DFT results

gallium orthovanadate (GaVO4) (Cmcm) by GGA-PBEsol => direction-averaged optical dielectric constant 4.454, isotropically averaged refractive index n(λ → ∞) 2.110
AuPdPtHf (I-4m2) by AM05 => formation energy -0.85 eV atom⁻¹
ordered Na0.5Cs0.5CaCl3 (R3) by PET-MAD-S 1.6+D3(BJ) (machine-learned potential) => cell volume per atom 29.1 Å^3/atom
Mg3Al3Sb3SO2 (Cm) by GGA-PBEsol => bulk modulus B 54 GPa
cubic monocalcium silicate perovskite by GGA-PBEsol (remark: without LO-TO splitting) => highest-frequency Γ mode without LO–TO splitting 735 1/cm
AgLuMg2 (F-43m) by GGA-PBEsol => C44 45.25 GPa, Poisson's ratio from the Hill-averaged bulk and shear moduli 0.310, isotropic aggregate V_P 3.760 km s⁻¹, speed of sound (shear waves, polycrystal) 1.974 km s⁻¹, Debye characteristic temperature from elastic data 239.0 K
ordered Cd0.2Zn0.8S0.6Te0.4 (Imm2) by GGA-PBEsol => speed of sound (shear waves, polycrystal) 2.204 km s⁻¹, Debye characteristic temperature from elastic data 256.5 K
MgPtPd2 (P4/mmm) by GGA-PBEsol => density of electronic states g(E) within roughly 0.2 eV on either side of the Fermi level 0.998 states/eV per atom, mean magnitude of the group velocity on the Fermi surface 3.729 10⁵ m/s, Hill shear modulus 60.53 GPa, E_VRH 162.4 GPa, C11 216.7 GPa, C12 138.3 GPa